a-SiO$_2$ (4.1 Si-CH$_3$/nm²), reaction Ru(tmm)(CO)3 → RuC7H6O3(CH3)* (in which the surface's Si-C bond parts, with what it took from the surface in brackets; Ru(tmm)(CO)3 = tricarbonyl(trimethylenemethane)ruthenium), slab cell with a surface area of 1.45 nm² by r2SCAN+rVV10 (remark: one patch of a glass that a learned potential made; the saddle may be that of another motion; the slab may have a lower form) → q$_{Bader}$ of the reacting Si atom at the transition state 3.04 e, q$_{Bader}$ of the reacting O atom at the transition state -1.22 e